interstitial O near SiO₂ on the (0001) and (000-1) faces of 4H-SiC, interface 2, SiO₂ against the C face ((000-1)) of 4H-SiC, 4.9 Å into the 4H-SiC, bonded to 1 C and 2 Si when charged +2, to 3 Si when charged -2 by TASK (remark: one site in one model; the same calculation in HSE06 missed its lab check) => effective correlation energy U (charge +1) 0.16 eV, effective correlation energy U (charge 0) 3.52 eV, effective correlation energy U (charge -1) -1.47 eV